Within DFT (r2SCAN), rhombohedral Pb3Si (space group R3m, no. 160) is found to have a formation energy of 0.36 eV/atom. trigonal Sb3B5N8 (space group P3m1, no. 156) was studied in PET-OMat-S (machine-learned potential) (remark: doubtful: it includes the strain energy of another functional's geometry), where its formation energy equals 0.16 eV/atom. Within PBE+D3(BJ), SnCdO2 (space group P4mm) is found to have a formation energy of -1.01 eV/atom. hexagonal Sn3As4 (space group P6_3/m, no. 176) was studied in DFT (PBE), where its formation energy equals 0.15 eV/atom.